Calculated properties

r2SCAN meta-GGA run on orthorhombic Sr3Ga8 in No. 71 finished: maximum ρλ over the transport axes = 77.4 ×10⁻¹⁶ Ω m²